Calculated properties

r²SCAN+SOC run on Mo2GaC [R3m] finished: volume = 13.1 Å³/atom
PET-MAD-S 1.6 (machine-learned potential) run on CuGe2As3 [Imm2] finished: formation energy = -0.05 eV/atom